Simulation summary

- CuAl2S4 (Fd-3m): r2SCAN highest zone-centre vibrational wavenumber excluding the longitudinal-optical (LO) shift 414 1/cm
- Sc3Os3Ge2B (P-62m): r2SCAN highest zone-centre vibrational wavenumber excluding the longitudinal-optical (LO) shift 514 1/cm
- Y4ScRu3 (P4/mmm, #123): r2SCAN highest zone-centre vibrational wavenumber excluding the longitudinal-optical (LO) shift 217 1/cm, min. optical phonon freq. -39 1/cm
- CsYMgS3 (Cmcm, #63): r²SCAN+rVV10 highest zone-centre vibrational wavenumber excluding the longitudinal-optical (LO) shift 420 1/cm, strongest IR peak wavenumber 193 1/cm, strength of the most intense infrared absorption line normalised to the summed strength of all lines 26 %, integrated intensity of the strongest infrared band 570 km/mol per formula unit, summed intensity of all IR-active modes per unit volume 12.89 km/mol per Å³